formula  symmetry  method  remark  mean electronic relative permittivity  long-wavelength refractive index (mean over directions)
tetragonal ordered MgGe0.5Si0.5As2  I-4  GGA-PBEsol  doubtful  11.20  3.347